We ran HSE on C_O-Y_Hf in monoclinic HfO2 (charge +2, spin 1/2, on the O site with 3 Hf at a mean 2.08 Å, about C1 symmetry, nucleus: Hf with 7 O at 2.09 to 2.20 Å, 2.92 Å from the atom with the most spin) (remark: the isotropic part lacks core polarization) and found that its isotropic ¹⁷⁷Hf hyperfine coupling a is 20.0 MHz and its axial ¹⁷⁷Hf hyperfine coupling b (A∥ = a + 2b) is 2.13 MHz. We ran transition-state theory on HSE06-D3(BJ)//r2SCAN+rVV10 on the reaction O-Mn(iPr-amd)* + H2O → O-Mn(OH)* + HiPr-amd (co-reactant's ligand exchange; following O-H* + Mn(iPr-amd)2 → O-Mn(iPr-amd)* + HiPr-amd; the grafted Mn is bonded to one O and one OH of the surface; iPr-amd = N,N'-diisopropylacetamidinato) on alpha-cristobalite SiO2 (101) surface, single silanol coverage 4.9 /nm² (surface supercell of 1.63 nm²) (remark: r2SCAN+rVV10 missed its lab check on barriers; a higher saddle may lie on the way; a lower path may exist; the products lie above the transition state; the saddle may be that of another motion) and found that its log10 of the rate constant of crossing the barrier in s⁻¹ (from the adsorbed state, 300 °C) is 9.0 and its log10 of the rate constant of crossing the barrier in s⁻¹ (from the adsorbed state, 400 °C) is 9.9. We ran rev-vdW-DF2 on H2 on CH2CHCH2-precovered Ir(211) (1.8 CH2CHCH2/nm²) (A = 1.09 nm²) (remark: this method missed its lab check on clean surfaces; it may split as it lands) and found that its adsorption energy (negative if bound) is -0.09 eV. When Al(CH3)2Cl* → Al(CH3)Cl* + CH3* on CH3-precovered (6.6 nm⁻²) Al/Co-terminated CoAl(110) (A = 0.91 nm²) is calculated with rev-vdW-DF2 (remark: this method missed its lab check on clean surfaces' barriers; the barrier may be too high, as the path starts above the reactants' lowest state; the saddle has no imaginary mode on a rigid slab), the energy of the transition state relative to the gas-phase reactant is 0.44 eV and the energy of the transition state less that on the clean surface, both relative to the gas is 1.77 eV. We ran PBEsol on HSE06 geometries on Mn on Ga's site next to Sc on Ga's site in wurtzite GaN (P63mc) (charge 0, spin 2, about Cs symmetry, nucleus: N with 3 Ga at 1.95 Å and 1 Mn at 2.04 Å, 2.04 Å from the atom with the most spin) and found that its isotropic ¹⁴N hyperfine coupling a is 3.62 MHz, its axial ¹⁴N hyperfine coupling b (A∥ = a + 2b) is 0.73 MHz, its quadrupole coupling eQVzz/h of ¹⁴N is -1.09 MHz and its net spin on the atom (in its Voronoi cell) is 0.093 electrons. When the decomposition of adsorbed SiBr2 to adsorbed SiBr and adsorbed Br on silicon-terminated NbSi2(10-12) with 15.6 preadsorbed silicon atoms per square nanometer (A = 1.53 nm²) is calculated with rev-vdW-DF2 (remark: not checked against measurements; the surface itself rearranges; an adsorbed state may be short-lived; the layer rearranges into a lower form than its reference; the layer has a lower arrangement that the search missed; the layer is metastable), the reaction energy (each species adsorbed separately) is -0.26 eV. When H diffusion along the Σ13 (31-40)[0001] symmetric tilt grain boundary in hcp Ru is calculated with RPBE (remark: the same calculation in r2SCAN missed its lab check), the segregation energy from its most stable site in bulk Ru (negative if bound) is -0.19 eV. When F_O-F_O in bromellite (BeO) (defect charge of -2) is calculated with r²SCAN (remark: leaves out electrons in basins with no nucleus), the Bader charge of O (mean over 2 atoms 3.5 Å from the defect's centre) is -1.71 e and the Bader charge of Be (one atom 3.5 Å from the defect's centre) is 1.46 e. When an O atom (bonded to 2 Ga and 1 Zn; 3.02 Å from the defect) at interstitial H (charge -1; as H on metal; nearest metals Ga at 1.6 Å, Zn at 1.7 Å, Zn at 2.8 Å, Ga at 3.1 Å and Zn at 3.4 Å) in non-crystalline Ga-Zn oxide of metal composition Ga:Zn = 1:2 is calculated with HSE06 on r2SCAN geometries (remark: such values missed their lab check; a learned potential made the glass; usually not the lowest form at this charge; includes a lasting rearrangement of the glass), the quadrupole coupling C_Q of ¹⁷O is 5.40 MHz. We ran r2SCAN molecular dynamics on one impact of a neutral 5 eV H atom on initially clean Si(100)-p(2×2) buckled-dimer surface with Cl at a coverage of 10.2 × 10¹⁴ cm⁻² (polar angle 0°, aim 0.1 Å from highest Si, trajectory clearing Cl at 1.0 Å above the top by 1.85 Å and Si at the top by 0.10 Å, T_slab = 0 K) (remark: one trajectory, not a mean) and found that its greatest depth of the H (below the host's highest atom, negative above it) is -1.06 Å, its closest approach of the projectile to any Cl atom is 1.88 Å, its closest approach of the projectile to any Si atom is 1.07 Å, its greatest recoil energy of any of the slab's Si atoms is 0.38 eV and its greatest recoil energy of any of the slab's Cl atoms is 0.08 eV. When Al_Si-Ge_Si in 4H-SiC (P63mc, no. 186) (at two h-type Si lattice sites, spin moment 1 μB in the 0 charge state and 0 μB in the -1 charge state) is calculated with DD-r2SCAN (remark: the pair isn't bound at some charges; such barriers missed their lab check, and real ones can be far lower), the Marcus capture barrier (hole capture at charge -1) is 0.02 eV. We ran PBE0-D3(BJ)/SMD//B3LYP-D4 on the aqueous cleavage of the Si-O bond of Si(CH=CH2)(CH3)2-OSiH3 (a cluster model of a silylated oxide or low-k film) by HF (3 additional explicit water molecules, 1 M etchant, associative mechanism) (remark: this method missed its lab check; in ωB97M-V/SMD it lies below a neighboring minimum, so is no barrier from that side) and found that its Gibbs energy of the second transition state relative to the separated reactants (Si-O breaks and 2 H transfers, 25 °C) is 98.2 kJ/mol. We ran r2SCAN+rVV10 on a single In atom on unsupported monolayer hexagonal BN with one B vacancy at 6% equibiaxial tensile strain (adsorbed state, relaxed) (remark: this method missed its lab check) and found that its distance from the sheet's mid-plane is 0.27 Å. We ran HSE06 on r2SCAN geometries on a Zn atom (bonded to 4 O at 1.94 to 2.05 Å) in non-crystalline Ga-Zn oxide of metal composition Ga:Zn = 2:1 (quenched, defect-free, sample ID 5) (remark: such values missed their lab check; a learned potential made the glass) and found that its quadrupole coupling C_Q of ⁶⁷Zn is -21.7 MHz. We ran r²SCAN on an O atom (bonded to 4 In at 2.14 to 2.20 Å) in In2O3 in the amorphous phase (quenched, defect-free, sample ID 5) (remark: such values missed their lab check; a learned potential made the glass) and found that its quadrupole coupling C_Q of ¹⁷O is -1.65 MHz and its field-gradient asymmetry η is 0.24. We ran HSE06 ΔSCF on r2SCAN+rVV10 geometries on an F atom (in F5W; bonded to W; F-W 1.88 Å) of the adsorbed product of the step WF6 → WF5* + F* on bare InP(110) (coverage 0.68 per nm²) (remark: its lab check passed, but had no case like this; the product may have lower forms; less sure, as electrons probably drifted into a level that the hole pulls down) and found that its core-level F 1s binding energy (from the vacuum level of the adsorbate-free surface, calibrated to one measured line) is 689.28 eV.